crystal  space group  theory  lowest optical phonon at the zone centre (negative if imaginary) [cm⁻¹]
Hf3S  P6_322  DFT-LDA  43.80
Y3Ni4As4  Immm  DFT (PBEsol)  58.28